First-principles data

a-SiO2 with a surface OH coverage of 4.1 per nm², reaction O-H* + HfCl4 → O-HfCl3* + HCl at a full inhibitor layer of 2,2,6,6-tetramethyl-3,5-heptanedione (enol) (bound by Hthd + OH* → C11H19O2* + H2O; 1.4 per nm²), 1.45 nm² slab cell, gas phase at 10 Pa by transition-state theory on r2SCAN+rVV10 (remark: not checked against measurements; a higher saddle may lie on the way; an unconfirmed saddle; one patch of a glass that a learned potential made; the reference layer relaxed to a lower form; the slab has a lower form; with estimated vibrations) → log10 of the net rate per site in s⁻¹ at 150 °C, ignoring competing reactions 3.2, log10 of the net rate per site in s⁻¹ at 250 °C, ignoring competing reactions 2.4, log10 of the net rate per site in s⁻¹ at 350 °C, ignoring competing reactions 1.9
hydroxylated monoclinic HfO2(-111), with 2.3 terminal OH and 2.3 bridging OH per nm², after replacing 1.5 OH per nm² by Br, cell area 1.31 nm² by r2SCAN+rVV10 → mean Bader charge of added Br bonded to 1 Hf -0.71 e, d(Br-Hf), mean for added Br bonded to 1 Hf 2.759 angstrom